## Ca3In3Sn2VO14 [P321]
mBJ results
calculated minimum vertical band gap: 2.733 eV

## La4PdO7 [C2/m], -4.5% [100] uniaxial strain
DFT-r2SCAN results
calculated minimum vertical band gap: 0.954 eV

## Pb3CdTe4 [R-3m], +2.4% biaxial strain in the (0001) plane
DFT-HSE06 results
calculated minimum vertical band gap: 1.131 eV
direction-averaged hole mass mh (harmonic mean): 0.249 m_e
total energy per atom referenced to zero strain: 7.244 meV atom⁻¹
average in-plane stress (tensile positive): 1.450 GPa

## RbKMg2BiSb [Aem2]
M05-2X results
calculated minimum vertical band gap: 3.135 eV

## ZnGaAsS [R3m], +1.6% biaxial strain in the (0001) plane
WC results
calculated minimum vertical band gap: 0.745 eV

## Cs3AlF6 [Fm-3m]
SCAN+rVV10 results
calculated minimum vertical band gap: 7.443 eV

## BaAl4O7 [C2/c]
DFT-HSE06 results
calculated minimum vertical band gap: 5.439 eV

## B4PAsSb2 [Amm2]
DFT-HSE06 results
calculated minimum vertical band gap: 1.336 eV

## CsAgAu2Se2 [C2/m], +0.8% biaxial strain in the (001) plane
DFT-HSE06 results
calculated minimum vertical band gap: 3.004 eV
direction-averaged hole mass mh (harmonic mean): 0.562 m_e
total energy per atom referenced to zero strain: 0.271 meV atom⁻¹
average in-plane stress (tensile positive): 0.111 GPa

## MgHg4S4Se [Imm2]
PBE0 results
calculated minimum vertical band gap: 1.395 eV

## C30H18 [C2/c], at 6 GPa
HSE06+D3 results
calculated minimum vertical band gap: 1.390 eV

## Zr2Mo3WO16 [P1], -0.5% biaxial strain in the (001) plane
DFT (LDA) results
calculated minimum vertical band gap: 2.897 eV

## PbAu2GeO4 [I222]
SCAN0 results
calculated minimum vertical band gap: 3.035 eV

## C7H6FN3O4S2 [P1], -1.2% biaxial strain in the (001) plane
HSE06+D3 results
calculated minimum vertical band gap: 4.721 eV

## In6AsP5 [P31m], +4.5% shear, axes [11-20] and [1-100]
DFT-HSE06 results
calculated minimum vertical band gap: 1.135 eV
total energy per atom referenced to zero strain: 5.621 meV atom⁻¹
shear stress: 1.534 GPa

## perovskite SrBiO3, biaxially strained by +3% in the (010) plane
DFT-HSE06 results
calculated minimum vertical band gap: 1.984 eV
median photon energy hν for optical transitions: 5.432 eV

## Ge2S3Se [Cm]
CAM-B3LYP results
calculated minimum vertical band gap: 5.678 eV

## YInTeSe [R3m]
DFT-HSE06 results
calculated minimum vertical band gap: 1.629 eV

## Bi6O8Te [R-3]
DFT-HSE06 results
calculated minimum vertical band gap: 2.643 eV
median photon energy hν for optical transitions: 5.329 eV

## Ag3TlGa2S6 [I-4]
DFT-HSE06 results
calculated minimum vertical band gap: 1.436 eV

## Bi3NbO7 [C2221], biaxially strained by +1.6% in the (010) plane
evGW0@r2SCAN results
calculated minimum vertical band gap: 3.126 eV

## wolframite-type GaTaO4, biaxially strained by -1% in the (010) plane
DFT-r2SCAN results
calculated minimum vertical band gap: 4.350 eV

## ZrTiSnS6 [R3], biaxially strained by -1% in the (0001) plane
HSE06+D3 results
calculated minimum vertical band gap: 1.880 eV
total energy per atom referenced to zero strain: 2.554 meV atom⁻¹
average in-plane stress (tensile positive): -1.651 GPa

## Ti2Br3ClI2 [Pm], +4.5% shear strain between [001] and [010]
DFT (LDA) results
remark: doubtful: the gap is so narrow that the bands may be crossed or inverted
calculated minimum vertical band gap: 0.122 eV